At the rev-vdW-DF2 on r2SCAN+rVV10 geometries level, individual Cd atom on free-standing graphene with a pore-6 defect (six atoms of one ring removed), its 6 edge atoms each decorated with a single F (remark: not checked against measurements) shows a trans-sheet penetration energy barrier measured from the as-landed position of 3.07 eV. According to rev-vdW-DF2 on r2SCAN+rVV10 geometries, a single In atom on free-standing 1L 1H-MoS2 with one S vacancy in the upper face at ε = +6% (biaxial tension) (remark: not checked against measurements; assumes that the spin changes freely) has a top-to-bottom penetration barrier (Eb) from the as-landed adsorbed state of 3.37 eV and an out-of-plane diffusion barrier across the sheet from the bottom side, from the landing site of 3.10 eV.